{"compound": "Sn segregating to the (21-31) twin boundary of hexagonal close-packed Ru", "system": "solute on the Ru site 2.2 Å away from the interface plane, boundary area of 0.93 nm² per solute atom", "method": "r²SCAN", "remark": "this method missed its lab check", "impurity segregation energy with respect to the substitutional position in bulk Ru (negative = attractive) [eV]": -0.61}